Calculated properties

bare GaN(10-10), ordered monolayer of the carboxylic acid C11H5F17O2 (R-COOH → RCOO* + H*, R = 1H,1H,2H,2H-perfluorodecyl, H* on a surface anion), 3.04 molecules per nm², 1 per cell / rev-vdW-DF2 (remark: this kind of calculation missed its lab check; such tilts were far too large) / chain tilt θt away from the perpendicular to the surface 43 degrees
(111) face of bare aluminum, ordered monolayer of the phosphonic acid C12H24F3O3P (R-PO(OH)2 → RPO3H* + ½ H2, R = 12,12,12-trifluorododecyl), 4.84 molecules/nm², 1 per cell / rev-vdW-DF2 (remark: this kind of calculation missed its lab check; such tilts were far too large) / chain tilt θt away from the perpendicular to the surface 34 degrees